Calculated properties

We ran AM05 on Sc2O in P-3m1 and found that its mean atomic volume is 15.3 Å³/atom.